1. zinc-blende gallium(III) phosphide: Boltzmann equation in r2SCAN share of the lattice thermal conductivity that is tunnelling between modes at 300 K by the Boltzmann equation in r2SCAN 0.40 %, ratio of the best direction's lattice thermal conductivity to the worst's at 300 K by the Boltzmann equation in r2SCAN 1.00, lattice thermal conductivity in its worst direction at 300 K by the Boltzmann equation in r2SCAN 102.25 W/(m K), mean width of the phonons, as a share of their frequency, at 300 K by the Boltzmann equation in r2SCAN 0.59 %, mean lattice thermal conductivity at 300 K by the Boltzmann equation in r2SCAN 102.25 W/(m K), mean lattice thermal conductivity in r2SCAN at 300 K in grains of 20 nm 8.08 W/(m K); vs experiment: thermal conductivity 0.77 W/(cm K), or 77 W/(m K) (cubic, 300 K)
2. ZnGaPS (R3m): perturbation theory (r2SCAN) electronic permittivity, as AMSET was given it 7.2
3. BeGeAs2 (I-42d, tetragonal): an optimally tuned hybrid (PBE-based, with a spin-orbit correction) calculated excess of the least direct gap over the band gap, by the optimally tuned hybrid 0.42 eV
4. CsCrV2O7 (P2/c): r2SCAN+U volume 13.3 Å³ per atom
5. (151)-oriented Hf2CuGe4 surface (Cmcm, orthorhombic): r2SCAN+rVV10 surface energy 1.74 J/m²
6. CaMgAl (Imma): DFT (r2SCAN) width of the hyperbolic range of photon energy 0.00 eV, chroma C* 8, lightness L* 85, redness a* 2, yellowness b* 7, least plasma energy over polarisations 4.65 eV
7. t-hafnium dioxide: G₀W₀@r2SCAN (with r2SCAN's spin-orbit coupling added) calculated least direct gap by G0W0 with spin-orbit coupling 6.88 eV, calculated excess of the least direct gap over the band gap by G0W0 with spin-orbit coupling 0.08 eV
8. Ga4Bi3As (P-43m, cubic): Meep, on r2SCAN+rVV10 wire-grid extinction ratio at 193 nm 10.9 dB, wire-grid transmittance at 193 nm 29 %